Computed values

## a-InGaZnO (In:Ga:Zn = 2:3:1), nearest metal to an H on metal at an O vacancy holding two H (charge +2)
LAK ΔSCF on r²SCAN geometries results
remark: not checked against measurements; a learned potential made the glass; some sites include a lasting rearrangement of the glass
dispersion (1 s.d.) of gallium 2p core-level shifts among the 8 such sites occupied by gallium: 0.26 eV

## aqueous [Co(H3SiO4)(OH)(H2O)4]⁺, octahedral, singlet, ligand bound by 1 O, protonated at O ×3; ligand, in any protonation state: silicate
B3LYP-D4/C-PCM with no outer waters results
highest harmonic frequency: 3809 cm-1

## the reaction Ni(CH2CHCH2)(Cp)* + H* → Ni(CH2CHCH2)* + CpH* on Ni/Si-terminated NiSi(010) (axes b < a < c)
optB88-vdW//rev-vdW-DF2 results
remark: the same calculation in rev-vdW-DF2 missed its lab check; the saddle is only one stage's, and another may be higher; DFT didn't follow the whole path
E_a relative to separately adsorbed reactants: 0.90 eV

## decomposition of surface-bound N₂H₄ to surface-bound NH₂NH and H on Rh(111) with 11.9 coadsorbed F atoms per nm², A = 1.01 nm²
harmonic transition-state theory on rev-vdW-DF2 results
remark: this method missed its lab check on clean surfaces' barriers; a lower path, on which other bonds change too, may exist
log₁₀ of the forward rate constant k_f (s⁻¹) at 200 °C: -9.6
log₁₀ of the forward rate constant k_f (s⁻¹) at 300 °C: -5.5
log₁₀ of the forward rate constant k_f (s⁻¹) at 400 °C: -2.7
log10 of the reverse rate coefficient in s⁻¹ per surface site at 300 °C, for unit coverages of the reacting species: 2.6

## decomposition of surface-bound CH₃CH₂I to surface-bound CH₃CHI and H on Mo(110) with 5.3 coadsorbed I atoms per nm², A = 1.12 nm²
harmonic transition-state theory on r²SCAN+rVV10//rev-vdW-DF2 results
remark: the same calculation in rev-vdW-DF2 missed its lab check on clean surfaces' barriers; the barrier may be too high, as the path starts above the reactants' lowest state; the layer rearranges into a higher form than its reference, and a lower one may exist
log₁₀ of the forward rate constant k_f (s⁻¹) at 200 °C: 0.6
log₁₀ of the forward rate constant k_f (s⁻¹) at 300 °C: 2.7
log₁₀ of the forward rate constant k_f (s⁻¹) at 400 °C: 4.1
log10 of the reactive sticking coefficient at 300 °C, neglecting site blocking by the layer: -6.2

## Rh2 Si1 (Pnma), isostructural with Co₂Si, axes chosen so that b < a < c, pulled parallel to [001], only the axial stress nonzero
DFT-PBEsol results
remark: not checked against measurements
ε_eng at peak tensile stress: 20 %

## a-InGaZnO (In:Ga:Zn = 3:1:1), Zn atom (bonded to 5 O; 3.93 Å from the defect) at interstitial H (charge -1; as H on metal; nearest metals In at 1.8 Å, In at 2.3 Å, In at 2.7 Å, In at 3.0 Å and Ga at 3.2 Å)
LAK on r²SCAN geometries results
remark: such values missed their lab check; a learned potential made the glass; usually not the lowest form at this charge
zinc-67 quadrupolar coupling C_Q: -24.8 MHz

## Zn₂SnO₄ (P₄₁₂₂) with Mo/(Mo+Zn) = 3.12% (7.7×10²⁰ cm⁻³), charge-neutral periodic doping, site bonded to 6 oxygen atoms, cell fixed to the undoped r2SCAN lattice, no spin-orbit interaction
TASK on r²SCAN geometries results
remark: not checked against measurements
E_F relative to the CB edge (undoped host, equal number of excess electrons, jellium countercharge): 0.893 eV